{"formula": "diamond-cubic germanium", "sg": "Fd-3m, no. 227", "case": "nearest-neighbor Ga_{Ge}–V_{Ge} pair, at the measured lattice, charge 0, spin 1/2, about Cs symmetry, nucleus: Ge with 3 Ge at 2.48 to 2.53 Å, 3.58 Å from the atom with the most spin, mean of 2 alike", "xc": "hybrid DFT (HSE06)", "remark": "sensitive to the k-mesh; rough, as it's sensitive to the k-mesh; the isotropic part lacks core polarization", "principal ⁷³Ge hyperfine value (smallest in size) [MHz]": -41.4, "principal ⁷³Ge hyperfine value (middle in size) [MHz]": -42.4, "principal ⁷³Ge hyperfine value (largest in size) [MHz]": -47.6}
{"formula": "zinc-blende SiGe", "sg": "F-43m", "case": "Ag on Si's site, an ordered alloy, charge 0, spin 1/2, about Cs symmetry, nucleus: Ge with 3 Si at 2.35 to 2.40 Å and 1 Ag at 2.51 Å, 4.02 Å from the atom with the most spin", "xc": "hybrid DFT (HSE06)", "remark": "not the lowest state that a search found; not HSE06's ground state; may be spin-contaminated; sensitive to the k-mesh; rough, as it's sensitive to the k-mesh; the isotropic part lacks core polarization", "principal ⁷³Ge hyperfine value (smallest in size) [MHz]": 36.5, "principal ⁷³Ge hyperfine value (middle in size) [MHz]": 36.6, "principal ⁷³Ge hyperfine value (largest in size) [MHz]": 78.3}
{"formula": "rutile germanium dioxide", "case": "point defect Y_{Ge}, charge 0, spin 1/2, about Cs symmetry, nucleus: Ge with 6 O at 1.87 to 1.92 Å, 3.22 Å from the atom with the most spin", "xc": "hybrid DFT (HSE06)", "remark": "the isotropic part lacks core polarization", "principal ⁷³Ge hyperfine value (smallest in size) [MHz]": 1.16, "principal ⁷³Ge hyperfine value (middle in size) [MHz]": 1.33, "principal ⁷³Ge hyperfine value (largest in size) [MHz]": 1.34}
{"formula": "wurtzite GaN", "sg": "P63mc", "case": "Ge on Ga's site next to a vacancy of N, charge +1, spin 1/2, about C3v symmetry, nucleus: Ge with 3 N at 1.92 Å, part of the defect and with the most spin", "xc": "hybrid DFT (HSE06)", "remark": "the isotropic part lacks core polarization", "principal ⁷³Ge hyperfine value (smallest in size) [MHz]": -415, "principal ⁷³Ge hyperfine value (middle in size) [MHz]": -415, "principal ⁷³Ge hyperfine value (largest in size) [MHz]": -456}